First-principles data

HSE06 ΔSCF on r2SCAN+rVV10 geometries gives an O atom (bonded to H and C, and to Hf of the surface; donating an H bond to O) of intact adsorbed EtOH on fluorinated (001) surface of monoclinic HfO₂ with a bridging F coverage of 7.6 nm⁻² (at a coverage of 0.95/nm²) (remark: not checked against measurements; one of several forms of this termination; the surface is metastable, as it has a lower form) a core-level O 1s binding-energy shift (relative to O bonded to H and C in gaseous EtOH) of 0.41 eV.